First-principles data

Cd3Be3SSe5 [Cm] by MACE-MPA-0 (machine-learned potential) => min. optical phonon freq. at Γ (imag. as negative) 34.31 cm⁻¹